## Ag3CuSe2 (space group Ibam)
r2SCAN meta-GGA results
conduction-band density-of-states effective mass: 0.28 m0
effective conduction band density of states (300 K): 3.7e+18 per cm³
ΔE to next CB: 0.82 eV
hole effective mass: 1.0 m0
density of states effective mass of holes: 2.3 m0
effective DOS Nv (T = 300 K): 8.5e+19 per cm³

## YMg4Pd5 (space group P4/mmm)
r2SCAN meta-GGA results
σ_abs/V for a small spherical nanoparticle in water at λ = 400–700 nm: 31 μm²/μm³
σ_abs/V for a small spherical nanoparticle in water at λ = 700–1350 nm: 3.8 μm²/μm³

## Na6RuF12 (space group P-1)
r2SCAN meta-GGA results
Ru magnetic moment: 1.62 Bohr magnetons

## ScNb2Ga4 (space group I4/mmm)
r2SCAN meta-GGA results
remark: metallic, and in good metals electrons carry most of the heat
ratio of bulk to shear moduli (K/G): 1.69
longitudinal acoustic velocity: 5.76 km s⁻¹
transverse sound velocity: 3.31 km s⁻¹
mean sound speed: 3.68 km s⁻¹
Debye temp.: 424 K
minimum lattice thermal conductivity κ_min: 1.0 W/m·K